First-principles data

trigonal Mn₂C₆SbBr (No. 156)
functional: r2SCAN+rVV10
calculated bandgap energy: 0.00 eV

rhombohedral BePtTe₃ (No. 148)
functional: r2SCAN+rVV10
enthalpy of formation: -0.26 eV atom⁻¹

trigonal Be₂NbSi₂N₅ (No. 156)
functional: DFT (r2SCAN)
magnetic moment per atom: 0.00 μ_B/atom

monoclinic Rb₂Na₉LiO₆ (No. 6)
functional: DFT (r2SCAN)
density: 3.00 g cm⁻³

Lu2Y2Pu (R-3m)
functional: DFT (PBE)
enthalpy of formation: 0.05 eV atom⁻¹

K2LiAlF6 (P63mc)
functional: the Bethe-Salpeter equation (on r2SCAN's bands)
S1 exciton binding energy (BSE): 1.454 eV
E(first bright exciton) − E(S1): 192 meV
energy of the first non-dark singlet exciton relative to the lowest singlet: 16 meV
total oscillator strength of the lowest bright exciton: 0.18 per nm³
f_osc (first bright exciton, optimal polarization): 0.3 per nm³
ΔEST: 111.5 meV

B2 AuCd (No. 221)
functional: DFT (r2SCAN)
calculated bandgap energy: 0.00 eV

tetragonal Li₂SrGeO₄ (No. 121)
functional: an optimally tuned hybrid (PBE-based, with a spin-orbit correction)
calculated direct–fundamental bandgap difference (optimally tuned hybrid functional): 0.03 eV